Calculated properties

(0001)-oriented α-Al₂O₃ with a hydroxylated surface, 15.3 bridge-bonded OH per nm², reaction O-AlMe(OiPr)* + O3 → O-AlMe(OCMe2-OOOH)* (oxidant's insertion; following O-H* + AlMe2(OiPr) → O-AlMe(OiPr)* + CH4; the grafted Al is bonded to one O and one OH of the surface), 1.37 nm² slab cell; r2SCAN+rVV10; TS distance between the C and O atoms that become bonded: 3.87 Å; TS distance between the H and O atoms that become bonded: 1.51 Å; transition-state interatomic distance of the C–H bond broken in the reaction: 1.19 Å; lower bound on the imaginary vibrational wavenumber of the transition state: 65 cm-1